{"formula": "trigonal SrAl2Ge2", "sg": "#164", "xc": "r2SCAN", "interband part of Im ε(ω) at a photon energy of 0.5 eV": 0.57, "interband part of Im ε(ω) at a photon energy of 0.75 eV": 0.28, "interband part of Im ε(ω) at a photon energy of 1 eV": 0.68, "interband part of Im ε(ω) at a photon energy of 1.25 eV": 0.85, "interband part of Im ε(ω) at a photon energy of 1.5 eV": 4.6, "interband part of Im ε(ω) at a photon energy of 2 eV": 9.8}
{"formula": "monoclinic Zr8CN2", "sg": "#12", "xc": "r2SCAN", "interband part of Im ε(ω) at a photon energy of 3 eV": 12, "interband part of Im ε(ω) at a photon energy of 5 eV": 8.1}
{"formula": "orthorhombic Ca2Pd6SiP", "sg": "#59", "xc": "r2SCAN", "interband part of Im ε(ω) at a photon energy of 3 eV": 11, "interband part of Im ε(ω) at a photon energy of 5 eV": 4.9}
{"formula": "orthorhombic RhPt6Ge", "sg": "#69", "xc": "r2SCAN", "interband part of Im ε(ω) at a photon energy of 3 eV": 13, "interband part of Im ε(ω) at a photon energy of 5 eV": 6.8}
{"formula": "hexagonal ScRh6P4", "sg": "#174", "xc": "r2SCAN", "interband part of Im ε(ω) at a photon energy of 0.5 eV": 43, "interband part of Im ε(ω) at a photon energy of 0.75 eV": 29, "interband part of Im ε(ω) at a photon energy of 1 eV": 26, "interband part of Im ε(ω) at a photon energy of 1.25 eV": 23, "interband part of Im ε(ω) at a photon energy of 1.5 eV": 21, "interband part of Im ε(ω) at a photon energy of 2 eV": 19}
{"formula": "Y2Pt3AlSi4", "sg": "P-4m2", "xc": "r2SCAN", "interband part of Im ε(ω) at a photon energy of 3 eV": 14, "interband part of Im ε(ω) at a photon energy of 5 eV": 8.2}
{"formula": "rhombohedral Ca3NiCu2Al6", "sg": "#166", "xc": "r2SCAN", "interband part of Im ε(ω) at a photon energy of 0.5 eV": 46, "interband part of Im ε(ω) at a photon energy of 0.75 eV": 34, "interband part of Im ε(ω) at a photon energy of 1 eV": 35, "interband part of Im ε(ω) at a photon energy of 1.25 eV": 35, "interband part of Im ε(ω) at a photon energy of 1.5 eV": 29, "interband part of Im ε(ω) at a photon energy of 2 eV": 16}
{"formula": "hexagonal Sc2AuC", "sg": "#194", "xc": "r2SCAN", "interband part of Im ε(ω) at a photon energy of 0.5 eV": 53, "interband part of Im ε(ω) at a photon energy of 0.75 eV": 34, "interband part of Im ε(ω) at a photon energy of 1 eV": 9.9, "interband part of Im ε(ω) at a photon energy of 1.25 eV": 3.9, "interband part of Im ε(ω) at a photon energy of 1.5 eV": 3.9, "interband part of Im ε(ω) at a photon energy of 2 eV": 18}
{"formula": "orthorhombic BaAg3Ga2", "sg": "#63", "xc": "r2SCAN", "interband part of Im ε(ω) at a photon energy of 3 eV": 10, "interband part of Im ε(ω) at a photon energy of 5 eV": 4.7}
{"formula": "monoclinic Sc6Si2AsSe3", "sg": "#12", "xc": "r2SCAN", "interband part of Im ε(ω) at a photon energy of 3 eV": 10, "interband part of Im ε(ω) at a photon energy of 5 eV": 8.2}
{"formula": "orthorhombic Zr3Fe2Co", "sg": "#65", "xc": "r2SCAN", "interband part of Im ε(ω) at a photon energy of 0.5 eV": 25, "interband part of Im ε(ω) at a photon energy of 0.75 eV": 16, "interband part of Im ε(ω) at a photon energy of 1 eV": 17, "interband part of Im ε(ω) at a photon energy of 1.25 eV": 17, "interband part of Im ε(ω) at a photon energy of 1.5 eV": 20, "interband part of Im ε(ω) at a photon energy of 2 eV": 22}
{"formula": "Tl4TeSe5", "sg": "I4/m", "xc": "r2SCAN+rVV10", "interband part of Im ε(ω) at a photon energy of 0.5 eV": 65, "interband part of Im ε(ω) at a photon energy of 0.75 eV": 27, "interband part of Im ε(ω) at a photon energy of 1 eV": 19, "interband part of Im ε(ω) at a photon energy of 1.25 eV": 16, "interband part of Im ε(ω) at a photon energy of 1.5 eV": 27, "interband part of Im ε(ω) at a photon energy of 2 eV": 27}
{"formula": "tetragonal La2SeS", "sg": "#123", "xc": "r2SCAN+rVV10", "interband part of Im ε(ω) at a photon energy of 0.5 eV": 8.7, "interband part of Im ε(ω) at a photon energy of 0.75 eV": 4.7, "interband part of Im ε(ω) at a photon energy of 1 eV": 2.8, "interband part of Im ε(ω) at a photon energy of 1.25 eV": 2.0, "interband part of Im ε(ω) at a photon energy of 1.5 eV": 2.0, "interband part of Im ε(ω) at a photon energy of 2 eV": 1.8}
{"formula": "orthorhombic Zr6Co2Ru", "sg": "#71", "xc": "r2SCAN", "interband part of Im ε(ω) at a photon energy of 0.5 eV": 65, "interband part of Im ε(ω) at a photon energy of 0.75 eV": 48, "interband part of Im ε(ω) at a photon energy of 1 eV": 40, "interband part of Im ε(ω) at a photon energy of 1.25 eV": 38, "interband part of Im ε(ω) at a photon energy of 1.5 eV": 34, "interband part of Im ε(ω) at a photon energy of 2 eV": 30}
{"formula": "tetragonal Fe2Rh3Zn", "sg": "#123", "xc": "r2SCAN", "interband part of Im ε(ω) at a photon energy of 3 eV": 20, "interband part of Im ε(ω) at a photon energy of 5 eV": 6.1}
{"formula": "La3Cu2Si4", "sg": "C2/m", "xc": "r2SCAN", "interband part of Im ε(ω) at a photon energy of 3 eV": 13, "interband part of Im ε(ω) at a photon energy of 5 eV": 8.4}
{"formula": "monoclinic LaCu3Si2", "sg": "#12", "xc": "r2SCAN", "interband part of Im ε(ω) at a photon energy of 3 eV": 13, "interband part of Im ε(ω) at a photon energy of 5 eV": 8.7}
{"formula": "SrScAu2Ga2", "sg": "P-3m1", "xc": "r2SCAN", "interband part of Im ε(ω) at a photon energy of 3 eV": 13, "interband part of Im ε(ω) at a photon energy of 5 eV": 6.6}
{"formula": "tetragonal Ca2RuPt3Ge4", "sg": "#115", "xc": "r2SCAN", "interband part of Im ε(ω) at a photon energy of 0.5 eV": 36, "interband part of Im ε(ω) at a photon energy of 0.75 eV": 48, "interband part of Im ε(ω) at a photon energy of 1 eV": 33, "interband part of Im ε(ω) at a photon energy of 1.25 eV": 29, "interband part of Im ε(ω) at a photon energy of 1.5 eV": 29, "interband part of Im ε(ω) at a photon energy of 2 eV": 19}
{"formula": "TiPt", "sg": "Cmcm", "xc": "r2SCAN", "interband part of Im ε(ω) at a photon energy of 3 eV": 17, "interband part of Im ε(ω) at a photon energy of 5 eV": 13}
{"formula": "Mg2Rh4Ga3", "sg": "C2/m", "xc": "r2SCAN", "interband part of Im ε(ω) at a photon energy of 0.5 eV": 34, "interband part of Im ε(ω) at a photon energy of 0.75 eV": 24, "interband part of Im ε(ω) at a photon energy of 1 eV": 23, "interband part of Im ε(ω) at a photon energy of 1.25 eV": 21, "interband part of Im ε(ω) at a photon energy of 1.5 eV": 21, "interband part of Im ε(ω) at a photon energy of 2 eV": 19}
{"formula": "orthorhombic Ti2Rh", "sg": "#63", "xc": "r2SCAN", "interband part of Im ε(ω) at a photon energy of 3 eV": 18, "interband part of Im ε(ω) at a photon energy of 5 eV": 10}
{"formula": "tetragonal NiPd2Zn5", "sg": "#139", "xc": "r2SCAN", "interband part of Im ε(ω) at a photon energy of 0.5 eV": 48, "interband part of Im ε(ω) at a photon energy of 0.75 eV": 29, "interband part of Im ε(ω) at a photon energy of 1 eV": 17, "interband part of Im ε(ω) at a photon energy of 1.25 eV": 12, "interband part of Im ε(ω) at a photon energy of 1.5 eV": 11, "interband part of Im ε(ω) at a photon energy of 2 eV": 11}
{"formula": "rhombohedral NiRh3B3", "sg": "#148", "xc": "r2SCAN", "interband part of Im ε(ω) at a photon energy of 0.5 eV": 97, "interband part of Im ε(ω) at a photon energy of 0.75 eV": 61, "interband part of Im ε(ω) at a photon energy of 1 eV": 34, "interband part of Im ε(ω) at a photon energy of 1.25 eV": 26, "interband part of Im ε(ω) at a photon energy of 1.5 eV": 20, "interband part of Im ε(ω) at a photon energy of 2 eV": 16}
{"formula": "monoclinic Hf2Ni7", "sg": "#12", "xc": "r2SCAN", "interband part of Im ε(ω) at a photon energy of 3 eV": 15, "interband part of Im ε(ω) at a photon energy of 5 eV": 8.5}
{"formula": "monoclinic Ti2CoP", "sg": "#11", "xc": "r2SCAN", "interband part of Im ε(ω) at a photon energy of 3 eV": 19, "interband part of Im ε(ω) at a photon energy of 5 eV": 9.3}
{"formula": "tetragonal AuGeP2", "sg": "#122", "xc": "r2SCAN", "interband part of Im ε(ω) at a photon energy of 0.5 eV": 41, "interband part of Im ε(ω) at a photon energy of 0.75 eV": 20, "interband part of Im ε(ω) at a photon energy of 1 eV": 13, "interband part of Im ε(ω) at a photon energy of 1.25 eV": 9.5, "interband part of Im ε(ω) at a photon energy of 1.5 eV": 7.7, "interband part of Im ε(ω) at a photon energy of 2 eV": 8.1}
{"formula": "orthorhombic CaLaAg3", "sg": "#63", "xc": "r2SCAN", "interband part of Im ε(ω) at a photon energy of 0.5 eV": 89, "interband part of Im ε(ω) at a photon energy of 0.75 eV": 63, "interband part of Im ε(ω) at a photon energy of 1 eV": 39, "interband part of Im ε(ω) at a photon energy of 1.25 eV": 21, "interband part of Im ε(ω) at a photon energy of 1.5 eV": 14, "interband part of Im ε(ω) at a photon energy of 2 eV": 8.3}
{"formula": "hexagonal Ti4AuZnN2", "sg": "#187", "xc": "r2SCAN", "interband part of Im ε(ω) at a photon energy of 0.5 eV": 60, "interband part of Im ε(ω) at a photon energy of 0.75 eV": 57, "interband part of Im ε(ω) at a photon energy of 1 eV": 49, "interband part of Im ε(ω) at a photon energy of 1.25 eV": 37, "interband part of Im ε(ω) at a photon energy of 1.5 eV": 25, "interband part of Im ε(ω) at a photon energy of 2 eV": 18}
{"formula": "rhombohedral ScPd2In2", "sg": "#166", "xc": "r2SCAN", "interband part of Im ε(ω) at a photon energy of 3 eV": 16, "interband part of Im ε(ω) at a photon energy of 5 eV": 8.3}
{"formula": "triclinic Lu4B3C4", "sg": "#2", "xc": "r2SCAN", "interband part of Im ε(ω) at a photon energy of 0.5 eV": 18, "interband part of Im ε(ω) at a photon energy of 0.75 eV": 12, "interband part of Im ε(ω) at a photon energy of 1 eV": 8.2, "interband part of Im ε(ω) at a photon energy of 1.25 eV": 7.8, "interband part of Im ε(ω) at a photon energy of 1.5 eV": 8.1, "interband part of Im ε(ω) at a photon energy of 2 eV": 8.1}
{"formula": "tetragonal BaMg6Cd2", "sg": "#123", "xc": "r2SCAN", "interband part of Im ε(ω) at a photon energy of 0.5 eV": 79, "interband part of Im ε(ω) at a photon energy of 0.75 eV": 45, "interband part of Im ε(ω) at a photon energy of 1 eV": 45, "interband part of Im ε(ω) at a photon energy of 1.25 eV": 47, "interband part of Im ε(ω) at a photon energy of 1.5 eV": 25, "interband part of Im ε(ω) at a photon energy of 2 eV": 14}